First-principles data

With ωB97M-V without VV10//ωB97X-D3(BJ), we obtain for gaseous Ti(SH)4 (name: tetrakis(sulfanyl)titanium) (remark: not checked against measurements) an orientationally averaged static electronic polarizability of 19.2 Å³.
Calculations on the fluorine-on-oxygen substitutional defect in amorphous indium-gallium-zinc oxide (In:Ga:Zn molar ratio of 3:1:2) (mean over sites, Fermi level at the conduction band minimum, against ½F2 and ½O2) with HISS (remark: a learned potential made the glass; not checked against measurements; some sites trap no further electrons) yield an E^f (q = +1) of -0.69 eV.